DFT results

compound & case & theory & remark & result \\
\hline
gas-phase ion-pair formation e⁻ + Ru(NMe2)2 → Ru(NMe2)⁻ + NMe2⁺ (rearranged) + e⁻ & - & PBE0-D3(BJ)//ωB97X-D3(BJ) & not checked against measurements & thermochemical threshold energy at 0 K 8.08 eV \\
Si_3≡Si• with added OH near the interface of Al$_2$O$_3$ on Si(001) & 0.6 Å from the bottom Al$_2$O$_3$/Si(001) interface (interface 2), on the Si side & HSE06 hybrid DFT & one site in one model; shallow levels aren't counted; a lower structure may be missing; its depth differs with its charge & stable charge across the gap of Si 0.00 e \\